First-principles data

At the PBEsol level, a neutral tin vacancy (3-fold site) in alpha-F2Sn (48 atoms per supercell) shows an average nearest-neighbor outward relaxation at the defect site of 0.543 angstrom and a maximum host-atom displacement of 2.607 angstrom.
At the r2SCAN level, a neutral tellurium vacancy (site 2 of 5) in SeTe7Zn8 (Cm) (32 atoms per supercell) shows an average nearest-neighbor outward relaxation at the defect site of -0.109 angstrom and a maximum host-atom displacement of 1.317 angstrom.
According to PBEsol, a neutral In vacancy in Y6FeIn2 (P-62m) (27-atom cell) has an average nearest-neighbor outward relaxation at the defect site of -0.098 angstrom and a maximum host-atom displacement of 0.574 angstrom.
At the r2SCAN level, a neutral Pt-on-Si antisite in CaPt2ZnSi (P4/nmm) (30-atom cell) shows an average nearest-neighbor outward relaxation at the defect site of 0.163 angstrom and a maximum host-atom displacement of 0.565 angstrom.